{"formula": "Al11ZnLaO19", "sg": "#186", "xc": "r2SCAN", "hole mass (in the ab plane) [m_e]": 3.8, "hole mass (along c) [m_e]": 32}
{"formula": "La3Ge4", "sg": "#71", "xc": "r2SCAN", "unscreened plasma energy of free electrons [eV]": 2.89, "least unscreened plasma energy over polarisations [eV]": 2.23, "lowest plasmon [eV]": 13.42, "sunlight absorbed by an opaque piece [%]": 49, "daylight through a 10 nm film [%]": 31, "width of hyperbolic range [eV]": 0.00}
{"formula": "LaBa2S3", "sg": "#164", "xc": "r²SCAN+rVV10", "interband ε2 (3 eV)": 0.35, "interband ε2 (5 eV)": 3.9}
{"formula": "Al4Ru5Si", "sg": "#123", "xc": "r2SCAN", "reflectance (450 nm) [%]": 36, "reflectance (550 nm) [%]": 24, "reflectance (633 nm) [%]": 34, "reflectance (650 nm) [%]": 44}